Simulation summary

With r2SCANh, we obtain for monoclinic Cd3 Hg3 Se1 Te5 in Cm, No. 8 a theoretical widest DOS gap near the Fermi level EF of 0.436 eV and a theoretical HOMO-LUMO gap of 0.436 eV. Calculations on Ti4Rh3 in R-3 with r2SCAN yield a lattice constant a of 11.59 Å and a c-axis length of 5.350 Å.